{"compound": "intermetallic Ag3CuNi2Sn2", "space_group": "P-4m2", "system": "-0.8% biaxial strain in the (001) plane", "method": "PBEsol", "volume per atom [Å^3/atom]": 15}